First-principles data

Formula	Symmetry	System	Theory	Calculated direct band gap [eV]
(010)-oriented As1 Ga2 In3 P4 surface	Imm2	6.1 Å thick film	r2SCAN	0.955